DFT results

θ-CuAl2 (space group I4/mcm), r2SCAN structure; LAK + Boltzmann transport with a constant mean free path (remark: not checked against measurements); Δρ⊥/ρ0 (orbital, averaged over three axes, Bλ = 100 T·nm): 2.3 %; Δρ⊥/ρ0 (orbital, averaged over three axes, Bλ = 1000 T·nm): 52 %; three-axis-averaged longitudinal orbital magnetoresistance at Bλ = 100 T·nm: 1.7 %; three-axis-averaged longitudinal orbital magnetoresistance at Bλ = 1000 T·nm: 31 %
L12 Al₃Lu (space group Pm3̄m), DFT-r2SCAN optimised crystal structure; HSE06 + Boltzmann transport with a constant mean free path (remark: not checked against measurements); Δρ⊥/ρ0 (orbital, averaged over three axes, Bλ = 100 T·nm): 0.82 %; Δρ⊥/ρ0 (orbital, averaged over three axes, Bλ = 1000 T·nm): 21 %; three-axis-averaged longitudinal orbital magnetoresistance at Bλ = 100 T·nm: 0.41 %; three-axis-averaged longitudinal orbital magnetoresistance at Bλ = 1000 T·nm: 12 %
orthorhombic Lu-Cd compound LuCd₃ (space group Cmcm), r2SCAN-optimized geometry with lattice parameters c < a < b; HSE06 + Boltzmann transport with a constant mean free path (remark: not checked against measurements); Δρ⊥/ρ0 (orbital, averaged over three axes, Bλ = 100 T·nm): 2.6 %; Δρ⊥/ρ0 (orbital, averaged over three axes, Bλ = 1000 T·nm): 52 %; three-axis-averaged longitudinal orbital magnetoresistance at Bλ = 100 T·nm: 1.0 %; three-axis-averaged longitudinal orbital magnetoresistance at Bλ = 1000 T·nm: 17 %
B2 RhGa (space group Pm3̄m), DFT-r2SCAN optimised crystal structure; r²SCAN + Boltzmann transport with a constant mean free path (remark: not checked against measurements); Δρ⊥/ρ0 (orbital, averaged over three axes, Bλ = 100 T·nm): 0.48 %; Δρ⊥/ρ0 (orbital, averaged over three axes, Bλ = 1000 T·nm): 22 %; three-axis-averaged longitudinal orbital magnetoresistance at Bλ = 100 T·nm: 0.050 %; three-axis-averaged longitudinal orbital magnetoresistance at Bλ = 1000 T·nm: 1.2 %
Pd3Ga7 (space group Im-3m), r2SCAN structure; HSE06 + Boltzmann transport with a constant mean free path (remark: not checked against measurements); Δρ⊥/ρ0 (orbital, averaged over three axes, Bλ = 100 T·nm): 3.4 %; Δρ⊥/ρ0 (orbital, averaged over three axes, Bλ = 1000 T·nm): 65 %; three-axis-averaged longitudinal orbital magnetoresistance at Bλ = 100 T·nm: 2.3 %; three-axis-averaged longitudinal orbital magnetoresistance at Bλ = 1000 T·nm: 36 %
Ir3Ge7 (space group Im-3m), r2SCAN structure; HSE06 + Boltzmann transport with a constant mean free path (remark: not checked against measurements; its Fermi surface is small, so slight doping could change this greatly); Δρ⊥/ρ0 (orbital, averaged over three axes, Bλ = 100 T·nm): 5.6 %; Δρ⊥/ρ0 (orbital, averaged over three axes, Bλ = 1000 T·nm): 310 %; three-axis-averaged longitudinal orbital magnetoresistance at Bλ = 100 T·nm: 0.71 %; three-axis-averaged longitudinal orbital magnetoresistance at Bλ = 1000 T·nm: 2.1 %
orthorhombic hafnium rhodium silicide (HfRhSi) (space group Pnma), r2SCAN-relaxed structure, b < a < c; r²SCAN + Boltzmann transport with a constant mean free path (remark: not checked against measurements); Δρ⊥/ρ0 (orbital, averaged over three axes, Bλ = 100 T·nm): 1.1 %; Δρ⊥/ρ0 (orbital, averaged over three axes, Bλ = 1000 T·nm): 32 %; three-axis-averaged longitudinal orbital magnetoresistance at Bλ = 100 T·nm: 0.57 %; three-axis-averaged longitudinal orbital magnetoresistance at Bλ = 1000 T·nm: 15 %
cubic tantalum aluminum carbide (Ta₃Al₂C) (space group P4₁32), DFT-r2SCAN optimised crystal structure; r²SCAN + Boltzmann transport with a constant mean free path (remark: not checked against measurements); Δρ⊥/ρ0 (orbital, averaged over three axes, Bλ = 100 T·nm): 4.5 %; Δρ⊥/ρ0 (orbital, averaged over three axes, Bλ = 1000 T·nm): 150 %; three-axis-averaged longitudinal orbital magnetoresistance at Bλ = 100 T·nm: 1.7 %; three-axis-averaged longitudinal orbital magnetoresistance at Bλ = 1000 T·nm: 23 %
hexagonal lanthanum aluminum iodide (La₂Al₂I) (space group P6₃/mmc), DFT-r2SCAN optimised crystal structure; LAK + Boltzmann transport with a constant mean free path (remark: not checked against measurements; without dispersion, so weakly bound layers or chains may lie too far apart); Δρ⊥/ρ0 (orbital, averaged over three axes, Bλ = 100 T·nm): 0.53 %; Δρ⊥/ρ0 (orbital, averaged over three axes, Bλ = 1000 T·nm): 30 %; three-axis-averaged longitudinal orbital magnetoresistance at Bλ = 100 T·nm: 0.41 %; three-axis-averaged longitudinal orbital magnetoresistance at Bλ = 1000 T·nm: 12 %
hexagonal La-Rh-Ga compound LaRh₃Ga₂ (space group P6/mmm), DFT-r2SCAN optimised crystal structure; HSE06 + Boltzmann transport with a constant mean free path (remark: not checked against measurements); Δρ⊥/ρ0 (orbital, averaged over three axes, Bλ = 100 T·nm): 1.2 %; Δρ⊥/ρ0 (orbital, averaged over three axes, Bλ = 1000 T·nm): 28 %; three-axis-averaged longitudinal orbital magnetoresistance at Bλ = 100 T·nm: 0.64 %; three-axis-averaged longitudinal orbital magnetoresistance at Bλ = 1000 T·nm: 10 %
hexagonal scandium palladium germanide (ScPdGe) (space group P6̄2m), DFT-r2SCAN optimised crystal structure; HSE06 + Boltzmann transport with a constant mean free path (remark: not checked against measurements); Δρ⊥/ρ0 (orbital, averaged over three axes, Bλ = 100 T·nm): 1.9 %; Δρ⊥/ρ0 (orbital, averaged over three axes, Bλ = 1000 T·nm): 45 %; three-axis-averaged longitudinal orbital magnetoresistance at Bλ = 100 T·nm: 1.0 %; three-axis-averaged longitudinal orbital magnetoresistance at Bλ = 1000 T·nm: 20 %
HfRhGe (space group P-62m), r2SCAN structure; LAK + Boltzmann transport with a constant mean free path (remark: not checked against measurements); Δρ⊥/ρ0 (orbital, averaged over three axes, Bλ = 100 T·nm): 1.4 %; Δρ⊥/ρ0 (orbital, averaged over three axes, Bλ = 1000 T·nm): 53 %; three-axis-averaged longitudinal orbital magnetoresistance at Bλ = 100 T·nm: 0.63 %; three-axis-averaged longitudinal orbital magnetoresistance at Bλ = 1000 T·nm: 16 %
tetragonal Pt-Cd compound PtCd (space group P4/mmm), DFT-r2SCAN optimised crystal structure; HSE06 + Boltzmann transport with a constant mean free path (remark: not checked against measurements); Δρ⊥/ρ0 (orbital, averaged over three axes, Bλ = 100 T·nm): 0.44 %; Δρ⊥/ρ0 (orbital, averaged over three axes, Bλ = 1000 T·nm): 16 %; three-axis-averaged longitudinal orbital magnetoresistance at Bλ = 100 T·nm: 0.097 %; three-axis-averaged longitudinal orbital magnetoresistance at Bλ = 1000 T·nm: 2.0 %
cubic Ta (space group Im3̄m), DFT-r2SCAN optimised crystal structure; PBEsol + Boltzmann transport with a constant mean free path (remark: not checked against measurements); Δρ⊥/ρ0 (orbital, averaged over three axes, Bλ = 100 T·nm): 0.16 %; Δρ⊥/ρ0 (orbital, averaged over three axes, Bλ = 1000 T·nm): 9.3 %; three-axis-averaged longitudinal orbital magnetoresistance at Bλ = 100 T·nm: 0.076 %; three-axis-averaged longitudinal orbital magnetoresistance at Bλ = 1000 T·nm: 2.8 %
Li3Au (space group Fm-3m), r2SCAN structure; r²SCAN + Boltzmann transport with a constant mean free path (remark: not checked against measurements; the lattice has imaginary phonons at 295 K in one or more functionals); Δρ⊥/ρ0 (orbital, averaged over three axes, Bλ = 100 T·nm): 0.64 %; Δρ⊥/ρ0 (orbital, averaged over three axes, Bλ = 1000 T·nm): 21 %; three-axis-averaged longitudinal orbital magnetoresistance at Bλ = 100 T·nm: 0.19 %; three-axis-averaged longitudinal orbital magnetoresistance at Bλ = 1000 T·nm: 9.8 %
hexagonal zirconium ruthenium antimonide (Zr₅RuSb₃) (space group P6₃/mcm), DFT-r2SCAN optimised crystal structure; r²SCAN + SOC + Boltzmann transport with a constant mean free path (remark: not checked against measurements); Δρ⊥/ρ0 (orbital, averaged over three axes, Bλ = 100 T·nm): 6.1 %; Δρ⊥/ρ0 (orbital, averaged over three axes, Bλ = 1000 T·nm): 120 %; three-axis-averaged longitudinal orbital magnetoresistance at Bλ = 100 T·nm: 3.5 %; three-axis-averaged longitudinal orbital magnetoresistance at Bλ = 1000 T·nm: 40 %
D022 Al₃V, DFT-r2SCAN optimised crystal structure; LAK + Boltzmann transport with a constant mean free path (remark: not checked against measurements); Δρ⊥/ρ0 (orbital, averaged over three axes, Bλ = 100 T·nm): 3.1 %; Δρ⊥/ρ0 (orbital, averaged over three axes, Bλ = 1000 T·nm): 100 %; three-axis-averaged longitudinal orbital magnetoresistance at Bλ = 100 T·nm: 0.80 %; three-axis-averaged longitudinal orbital magnetoresistance at Bλ = 1000 T·nm: 12 %
HfRuSb (space group F-43m), r2SCAN structure; PBEsol + Boltzmann transport with a constant mean free path (remark: not checked against measurements); Δρ⊥/ρ0 (orbital, averaged over three axes, Bλ = 100 T·nm): 0.56 %; Δρ⊥/ρ0 (orbital, averaged over three axes, Bλ = 1000 T·nm): 21 %; three-axis-averaged longitudinal orbital magnetoresistance at Bλ = 100 T·nm: 0.42 %; three-axis-averaged longitudinal orbital magnetoresistance at Bλ = 1000 T·nm: 15 %
Lu2CoGa8 (space group P4/mmm), r2SCAN structure; r²SCAN + SOC + Boltzmann transport with a constant mean free path (remark: not checked against measurements); Δρ⊥/ρ0 (orbital, averaged over three axes, Bλ = 100 T·nm): 2.5 %; Δρ⊥/ρ0 (orbital, averaged over three axes, Bλ = 1000 T·nm): 53 %; three-axis-averaged longitudinal orbital magnetoresistance at Bλ = 100 T·nm: 1.1 %; three-axis-averaged longitudinal orbital magnetoresistance at Bλ = 1000 T·nm: 13 %
tetragonal La-Rh-In compound La₂RhIn₈ (space group P4/mmm), DFT-r2SCAN optimised crystal structure; r²SCAN + Boltzmann transport with a constant mean free path (remark: not checked against measurements); Δρ⊥/ρ0 (orbital, averaged over three axes, Bλ = 100 T·nm): 3.4 %; Δρ⊥/ρ0 (orbital, averaged over three axes, Bλ = 1000 T·nm): 69 %; three-axis-averaged longitudinal orbital magnetoresistance at Bλ = 100 T·nm: 1.6 %; three-axis-averaged longitudinal orbital magnetoresistance at Bλ = 1000 T·nm: 23 %
HfMo2 (space group P63/mmc), r2SCAN structure; LAK + Boltzmann transport with a constant mean free path (remark: not checked against measurements); Δρ⊥/ρ0 (orbital, averaged over three axes, Bλ = 100 T·nm): 2.0 %; Δρ⊥/ρ0 (orbital, averaged over three axes, Bλ = 1000 T·nm): 45 %; three-axis-averaged longitudinal orbital magnetoresistance at Bλ = 100 T·nm: 0.56 %; three-axis-averaged longitudinal orbital magnetoresistance at Bλ = 1000 T·nm: 6.5 %
Mg5Tl2 (space group Ibam), r2SCAN structure, axes c < a < b; PBEsol + Boltzmann transport with a constant mean free path (remark: not checked against measurements); Δρ⊥/ρ0 (orbital, averaged over three axes, Bλ = 100 T·nm): 5.6 %; Δρ⊥/ρ0 (orbital, averaged over three axes, Bλ = 1000 T·nm): 86 %; three-axis-averaged longitudinal orbital magnetoresistance at Bλ = 100 T·nm: 3.0 %; three-axis-averaged longitudinal orbital magnetoresistance at Bλ = 1000 T·nm: 33 %
monoclinic iridium telluride (IrTe₂) (space group C2/m), r²SCAN geometry, b < c < a setting; r²SCAN + Boltzmann transport with a constant mean free path (remark: not checked against measurements); Δρ⊥/ρ0 (orbital, averaged over three axes, Bλ = 100 T·nm): 0.91 %; Δρ⊥/ρ0 (orbital, averaged over three axes, Bλ = 1000 T·nm): 33 %; three-axis-averaged longitudinal orbital magnetoresistance at Bλ = 100 T·nm: 0.70 %; three-axis-averaged longitudinal orbital magnetoresistance at Bλ = 1000 T·nm: 24 %
Ru2Si (space group Pnma), r2SCAN structure, axes b < a < c; r²SCAN + SOC + Boltzmann transport with a constant mean free path (remark: not checked against measurements); Δρ⊥/ρ0 (orbital, averaged over three axes, Bλ = 100 T·nm): 2.7 %; Δρ⊥/ρ0 (orbital, averaged over three axes, Bλ = 1000 T·nm): 53 %; three-axis-averaged longitudinal orbital magnetoresistance at Bλ = 100 T·nm: 0.58 %; three-axis-averaged longitudinal orbital magnetoresistance at Bλ = 1000 T·nm: 12 %